{"compound": "SrLi2SiTe4", "space_group": "I222", "method": "DFT-PBEsol", "bulk modulus [GPa]": 29}
{"compound": "YLuC3N6", "space_group": "Cm, No. 8", "method": "DD-PBE0", "calculated smallest direct gap [eV]": 4.302, "median energy of the optical transitions [eV]": 8.854}
{"compound": "Mn6GaGe", "space_group": "P-6m2, No. 187", "method": "DFT-PBEsol", "density of states within about 0.2 eV of the Fermi level [states/eV per atom]": 1.453, "spin polarisation near the Fermi level [%]": 58.71, "shear modulus (Hill average) [GPa]": 40.57, "Young's modulus (Hill average) [GPa]": 114.3, "elastic constant C11 [GPa]": 264.1, "elastic constant C12 [GPa]": 227.8}
{"compound": "SnSiO4", "space_group": "P312, No. 149", "system": "-1.5% biaxial strain in the (0001) plane", "method": "DFT-PBEsol", "volume [Å³ per atom]": 19.1}
{"compound": "Lu2S3", "space_group": "Pnma", "method": "DFT (LDA)", "remark": "doubtful: it includes the strain energy of another functional's geometry", "formation energy [eV per atom]": -2.17}
{"compound": "AgAu3Pb", "space_group": "C2/c, No. 15", "method": "DFT-PBEsol", "remark": "without LO-TO splitting", "highest zone-center phonon [cm⁻¹]": 132}
{"compound": "In2Tl2Al3Sb7", "space_group": "R3m, No. 160", "method": "PET-OMat-S (machine-learned potential)", "elastic constant C44 [GPa]": 16.10, "Poisson's ratio (Hill average)": 0.297, "longitudinal speed of sound in a polycrystal [km/s]": 3.419, "transverse speed of sound in a polycrystal [km/s]": 1.837, "elastic Debye temperature [K]": 187.9}
{"compound": "LiAgIn2Se4", "space_group": "I-4, No. 82", "system": "-1% biaxial strain in the (100) plane", "method": "PET-MAD-S 1.6 (machine-learned potential)", "energy relative to the unstrained cell [meV/atom]": 0.652, "mean in-plane stress, positive in tension [GPa]": -0.378}
{"compound": "NiAg2Cu2Ir2", "space_group": "P1, No. 1", "system": "P1 order with 68% unlike pairs", "method": "MACE-MPA-0 (machine-learned potential)", "formation energy [eV per atom]": 0.31}
{"compound": "CdZn3O4", "space_group": "P-4m2, No. 115", "system": "-0.75% biaxial strain in the (001) plane", "method": "WC", "volume [Å³ per atom]": 12.7}
{"compound": "Ti6Nb3FeRu2", "space_group": "Cmmm, No. 65", "method": "hybrid DFT (HSE06)", "remark": "doubtful: it includes the strain energy of another functional's geometry", "formation energy [eV per atom]": -0.27}
{"compound": "barium zirconate", "space_group": "I4/mcm, No. 140", "system": "+4.5% shear strain between [110] and [001]", "method": "DFT (r2SCAN)", "energy relative to the unstrained cell [meV/atom]": 8.297, "shear stress [GPa]": 4.049}